Simulation summary

## uranium(IV) oxide in Fm-3m, #225, chlorine on the oxygen site, site fraction 1/16
MACE-MPA-0 (machine-learned potential) results
ΔE_sub: 5.56 eV

## Al9SrY2 in R-3m, #166
DFT-r2SCAN results
DOS within ~0.4 eV of E_F: 0.416 states/eV per atom

## F6PdRb in R-3m, #166
PET-MAD-S 1.6 (machine-learned potential) results
atomic volume: 15.8 Å³ per atom

## Ga4AlN2As3 in R3m
DFT (LDA) results
computed bandgap energy: 0.00 eV

## MgSnTi2 in P4/mmm, #123
AM05 results
DOS within ~0.4 eV of E_F: 1.043 states/eV per atom

## Al2Rh3W, slab model of the (101) surface, ~11 Å thick ({301} of the parent tetragonal lattice)
DFT-PBEsol results
DOS within ~0.2 eV of E_F: 0.484 states/eV per atom

## MoSe3TeZr in P3m1, #156, arsenic on the selenium site (site 2 of 3), site fraction 1/12
rVV10 results
DOS within ~0.4 eV of E_F: 0.593 states/eV per atom

## cesium hexafluoroplatinate(IV) in Fm-3m, #225, (110) facet, 12.7-Å-thick slab
DFT-r2SCAN results
average nearest-neighbor distance: 2.209 Å
slab thickness d between the centres of the outermost atoms: 12.10 Å
minimum interatomic distance: 1.948 Å